First-principles data

the study of a defect (r2SCAN+rVV10, against HSE06's band edges) predicts that interstitial H (Hᵢ) in MgHg₂CdS₄ (space group I4̄2m) has an E_f(defect) at EF = (EV + EC)/2 for the most favorable chemical potentials of 0.78 eV.

HSEsol gives Ti3GeO8 (space group Immm) a calculated bandgap of 3.1 eV.

the study of adsorption in HSE06+D4 (starting from r2SCAN's structures) gives the (10-10) surface of Ti2AlN (space group P63/mmc) a hydrogen adsorption energy E_ads at the HSE06-D4 level of -0.95 eV, an OH adsorption energy (HSE06+D4) of -1.94 eV and a hydrogen adsorption energy minus OH adsorption energy from HSE06 with the D4 dispersion correction of 0.99 eV.

r2SCAN gives TiS₂ (titanium disulfide) (space group P3̄m1) a modulus of elasticity in shear of 23 GPa and a Young's modulus E of 56 GPa.

RPBE gives a (110)-oriented CsCl-type IrAl surface a CO adsorption energy (RPBE) of -1.871 eV.

G0W0@r2SCAN (with r2SCAN's spin-orbit coupling added) predicts that SrP₂ (space group P2₁/c) has a calculated direct bandgap Eg,dir (G0W0 with SOC) of 2.00 eV and a calculated Eg,dir − Eg (G0W0+SOC) of 0.27 eV.

r2SCAN predicts that Pt₃CuZn₄ (space group I4/mmm) has a volume of 14 Å³/atom.

r2SCAN+rVV10 gives a neutral Te vacancy (V_Te) in Mg₃TeSe₂ (space group Cc) a ΔM_tot per vacancy of 0.00 μB.

r2SCAN+rVV10 gives GeSeS (space group I212121) a volume of 25 Å³/atom.

r2SCAN gives a (202̄1)-oriented Zr₃O surface (space group P6₃22) a workfunction of 3.2 eV.

DD-r2SCANH with spin-orbit coupling gives AgMgGaSe₃ (space group C222₁) an energy by which the lowest direct gap exceeds the band gap with the DD-r2SCANH functional of 0.01 eV.

a search for surface states (r2SCAN) gives Bi3SbO7 (space group P-1) a calculated energy depth to which empty surface states extend into the bandgap of 0.03 eV, a calculated extent of occupied surface states into the band gap of 0.00 eV and a calculated combined extension of occupied and unoccupied surface states into the gap of 0.03 eV.